Computed values

Sc3Co4Pd2In2Sn (Immm), (110) surface; r²SCAN+rVV10; specific surface energy: 1.93 J m-2
orthorhombic Bi$_3$CoRh (010) surface (Cmmm, No. 65); DFT-LDA; specific surface energy: 0.23 J m-2
cubic H$_{13}$Sr$_2$Ta$_4$ (311) surface (F$\bar{4}$3m, No. 216); r2SCAN meta-GGA (remark: perhaps lowered by a distortion); specific surface energy: 1.08 J m-2
Mn2Co3 (R-3m), (01-18) surface; r2SCAN meta-GGA; specific surface energy: 2.09 J m-2
orthorhombic BNiW (013) surface (Pnma, No. 62), NM calculation; r2SCAN meta-GGA; specific surface energy: 3.35 J m-2
tetragonal LaMoN$_3$ (102) surface (P4mm, No. 99); r2SCAN meta-GGA; specific surface energy: 1.18 J m-2
rhombohedral MnRe$_3$Ti$_2$W$_{10}$ (10$\bar{1}$4) surface (R$\bar{3}$m, No. 166); r2SCAN meta-GGA; specific surface energy: 3.49 J m-2
cubic Ag$_3$CuSeTe (100) surface (I2$_1$3, No. 199); r²SCAN+rVV10; specific surface energy: 0.47 J m-2